DFT results

Calculations on thermal ALD of Rh on Rh(111) from Rh(cod)Cp, then CH3CH(CH3)OH (doses: 10 Pa for 2 s then 100 Pa for 10 s, with 5 s purges, cod: 1,5-cyclooctadiene) with a mean-field microkinetic model on optB88-vdW//rev-vdW-DF2 (worse than guessing on published processes) (remark: this model missed its lab check; the model has no sink for the precursor's carbon, so any that stays limits growth; no growth of Rh, with solid C favoured; that may be false, as this functional puts deposition too far uphill) yield a net Rh atom uptake per ALD cycle at 100 °C of 0.00 atoms/nm², a net Rh atom uptake per ALD cycle at 200 °C of 0.00 atoms/nm², a net Rh atom uptake per ALD cycle at 300 °C of 0.00 atoms/nm² and a net Rh atom uptake per ALD cycle at 400 °C of 0.00 atoms/nm².
Calculations on thermal ALD of RhSi on Si-terminated MnP-type RhSi(011) (b < a < c) using CpRh(CO)2 followed by SiH3Cl (doses: 10 Pa for 2 s then 100 Pa for 10 s, with 5 s purges) with a mean-field microkinetic model on optB88-vdW//rev-vdW-DF2 (worse than guessing on published processes) (remark: this model missed its lab check; the model has no sink for the precursor's carbon, so any that stays limits growth; some by-products' volatility is assumed; self-limited growth, with solid SiC favoured) yield a net Rh atom uptake per ALD cycle at 300 °C of 1.6 atoms/nm² and a net Si atom uptake per ALD cycle at 300 °C of 2.1 atoms/nm².